With DFT-LDA, we obtain for Au2InSn (I-4m2) (on the lattice of Au2PdSn) a density of states within about 0.2 eV of the Fermi level of 0.336 states/eV per atom and a mean Fermi velocity of 10.67 10⁵ m/s.

With DFT (r2SCAN), we obtain for HfV4W (F-43m, cubic) (at the lattice parameters of TiV4W) a density of states within about 0.2 eV of the Fermi level of 1.425 states/eV per atom.